Within r2SCAN, Ga₂GeO₅ (space group Pnnm) is found to have a density of 4.94 g/cc, a formation energy ΔEcp relative to the most competing phases of 14 meV/atom and a cohesive energy of 4.94 eV/atom. When it is measured, the density is 4.98 g/cm³.
InSbO₂S (space group Pnma) was studied in HSE06+D3, where its average volume per atom equals 15.9 Å^3/atom.
PtMo₁₅O₄₇ (space group P1) was studied in r2SCAN, where its magnetization M equals 0.00 μ_B/atom.
Hf₁₀RuSb₅ (space group I422) was studied in r2SCAN, where its average volume per atom equals 21.0 Å^3/atom.